Simulation summary

* gallium antimonide, film, in (110) orientation,, about 11 Å thick, with Bi for the outermost Sb: DFT (PBE) E_vac − E_VBM 4.09 eV
* Ga2Al3PAs4 [I-4m2], (100) surface, 8.0 Å film: DFT (PBEsol) E_vac − E_VBM 5.25 eV
* SnTiHf2S8 [Pm, #6], free-standing 2D crystal, 1 layer: DFT (PBE) E_vac − E_VBM 6.59 eV
* wurtzite AlN [P63mc], (10-10) surface, 13.5 Å film: DFT (PBE) E_vac − E_VBM 5.63 eV [measured: AlN (P63mc): ionisation energy 9.5 eV (air-exposed epitaxial film, unchanged after sputter and anneal, synchrotron ARUPS)]
* ordered Sn0.5Ge0.5O2 [Cmmm, #65], (010) slab, 6.6 Å film: DFT (PBEsol) E_vac − E_VBM 7.72 eV
* B1 lithium chloride, (001) slab, 7.7 Å film: DFT (PBEsol) E_vac − E_VBM 7.02 eV
* InYTeSe [R3m, #160], (11-20) slab, 8.4 Å film: DFT (PBEsol) E_vac − E_VBM 4.15 eV
* LaSO [Cmce], (110) surface, 5.4 Å film: DFT (LDA) E_vac − E_VBM 3.98 eV
* ordered Ga0.5Sc0.5N [R3m, #160], (11-20) slab, 9.9 Å film: DFT (r2SCAN) E_vac − E_VBM 4.36 eV
* Mo2WS6, neutral missing sulfur atom (VS) in a sheet, 36-atom cell: r²SCAN+D3(BJ) E_vac − E_VBM 5.95 eV
* ordered Sc0.6In0.4N, film, in (100) orientation,, about 9 Å thick ({211} on the underlying cubic axes): DFT (PBEsol) E_vac − E_VBM 3.71 eV
* InGa2AsSb2 [P3m1], (11-20) surface, 8.6 Å film: PBE+D4 E_vac − E_VBM 4.55 eV
* gamma-gallium selenide, free-standing 2D crystal, 3 layers: optB88-vdW E_vac − E_VBM 5.66 eV [measured: GaSe (phase not stated): ionisation energy 5.4 eV]
* germanium telluride, film, in (11-20) orientation,, about 13 Å thick, with Cd for the outermost Ge: rev-vdW-DF2 E_vac − E_VBM 4.90 eV
* wurtzite gallium nitride [P63mc, #186], (10-10) slab, 8.3 Å film: PBE0@PBE E_vac − E_VBM 6.90 eV [measured: GaN (P63mc): ionisation energy 7.5 eV (p-type; sum of electron affinity and band gap)]
* hafnium ditelluride [Fd-3m, #227], (001) slab, 5.6 Å film: DFT (PBEsol) E_vac − E_VBM 5.04 eV